1T-vanadium disulfide, +2.4% uniaxial strain parallel to [11-20] | r²SCAN+D3(BJ) | strain averaged over the two transverse directions -0.600 %
GeSn2 in P3m1, no. 156 | DFT-HSE06 | DOS near EF (about ±0.4 eV) 0.074 states/eV per atom
Al6CoIr2Ti3 in Cmmm, no. 65, P = 20 GPa | DFT-r2SCAN | volume per atom 13.1 Å³/atom
BiCa2Cd2P2SbSr2 in Cm, no. 8, in the unit cell of Sr2Ca2Mg2P2BiSb | CAM-B3LYP+SOC | calculated minimum direct band gap 3.051 eV